Calculated properties

hybrid DFT (HSE06) predicts that the (100) surface of Hf2TiGe2 (P4/mbm) (10.3 Å film) has a calculated band gap of 0.00 eV. HSE12s gives the (11-20) surface of LaSF (P-6m2) (16.4 Å film) a calculated band gap of 2.75 eV. Experimentally, bulk LaSF (tetragonal, PbFCl type, P4/nmm) has an optical gap of 3.0 eV (diffuse reflectance). hybrid DFT (HSE06) predicts that the (010) surface of Ti3Ru (Immm) (4.4 Å film) has a calculated band gap of 0.00 eV. SOGGA gives WMo₂La₃N₆ (C2/m) a calculated band gap of 0.00 eV.